Calculations on the neutral vacancy in hexagonal close-packed Ru (36-atom cell, from the pure elements) with GFN1-xTB (tight binding) yield a defect formation energy of 0.79 eV.
With HSEsol, we obtain for a two-dimensional (2D) nanosheet of monoclinic W₂S₃Se (P2₁/m, #11) (1 layer) a theoretical smallest direct gap of 2.435 eV.
With GGA-PBE, we obtain for tetragonal Co₂Cu (I4/mmm, #139) (remark: without LO-TO splitting) a top optical phonon of 261 cm⁻¹.
Calculations on a lead dopant on an aluminum site (site 2 of 4) in monoclinic Al₈As₇Sb (C2, #5) (1 in 16) with r²SCAN yield a net spin moment of the cell of 1 μB and a largest spin moment on one atom of 0.103 μB.